Calculated properties

| crystal | system | theory | remark | transition level above valence band of monoclinic HfO2 (-1/-2) [eV] | transition level below conduction band of monoclinic HfO2 (-1/-2) [eV] | transition level above valence band of amorphous SiO2 (-1/-2) [eV] | transition level below conduction band of amorphous SiO2 (-1/-2) [eV] |
|---|---|---|---|---|---|---|---|
| O interstitial near the m-HfO2(001)/a-SiO2 interface | 5.5 Å deep in the amorphous SiO2 measured from interface #1, number of bonds: 1 to O for charge +2 e, 2 to Si for charge -2 e | hybrid DFT (HSE06) | one site in one model; a metastable level; includes a wider rearrangement of the stack; not converged with the cell's size; its depth differs with its charge; this method missed its lab check | 0.62 | 5.06 | 1.17 | 6.30 |